[r²SCAN+U] CrTiVO6 (P42nm): electrons per atom (filled shells, O 2p) = 4.9, band centre from the valence band top (filled shells, O 2p) = -3.65 eV